Ba3La6Co2Cu in P-31m / HISS (remark: doubtful: the cell and its end members may not have kept one structure) / E_mix (ref. BaLa2Co and BaLa2Cu, both P-3m1) -33.09 meV per atom
Ba3La6CoCu2 in P-31m / DFT (r2SCAN) (remark: doubtful: the cell and its end members may not have kept one structure) / E_mix (ref. BaLa2Co and BaLa2Cu, both P-3m1) -27.05 meV per atom